vdW-DF-cx predicts that ZrICl (P-6m2) has a net moment of 0.00 μB/atom.
r²SCAN gives Sr$_{3}$In$_{5}$ (Cmcm, no. 63) a net moment of 0.00 μB/atom.
r2SCAN+rVV10 gives Ba$_{5}$CaC$_{12}$O$_{12}$N$_{12}$ (P$\bar{1}$, no. 2) a net moment of 0.00 μB/atom.
r²SCAN predicts that NaAsSe2 (Cc) has a net moment of 0.00 μB/atom.
r²SCAN gives Na3YF6 (P21) a net moment of 0.00 μB/atom.
PBEsol predicts that ThHgPb (P4/nmm) has a net moment of 0.00 μB/atom.
r²SCAN gives Ge$_{2}$N$_{3}$H (Cmc2$_{1}$, no. 36) a net moment of 0.00 μB/atom.
r²SCAN predicts that LiPtAl$_{2}$ (Fm$\bar{3}$m, no. 225) has a net moment of 0.00 μB/atom.